- zinc blende ZnS (F-43m), vacancy–chlorine defect pair (V<sub>Zn</sub>–Cl<sub>S</sub>), in the q = -1 charge state: DFT-r2SCAN (remark: such values missed their lab check, which had only other elements) S 2p binding-energy shift from the defect-free crystal in the initial-state approximation (average of 3 atoms 2.9 Å from the defect center) -1.29 eV, Zn 2p binding-energy shift from the defect-free crystal in the initial-state approximation (average of 3 atoms 3.0 Å from the defect center) -0.11 eV, Zn 2p binding-energy shift from the defect-free crystal in the initial-state approximation (average of 6 atoms 3.9 Å from the defect center) -0.58 eV, Zn 2p binding-energy shift from the defect-free crystal in the initial-state approximation (average of 3 atoms 4.7 Å from the defect center) -0.63 eV